compound, symmetry, functional, result
cubic perovskite magnesium metastannate, -, r2SCAN, modulus of rigidity (G) 80 GPa; Young's modulus E 209 GPa
V3CAs, Cmcm, PBEsol, bulk modulus 209 GPa
CaAsP2, P-1, r2SCAN, mass per unit volume 3.45 g/cm3; formation energy ΔE_cp relative to the most competing phases 9 meV atom⁻¹; cohesive energy 3.65 eV per atom
Li4Fe3GaO8, R-3m, r2SCAN+U, formation energy -2.00 eV per atom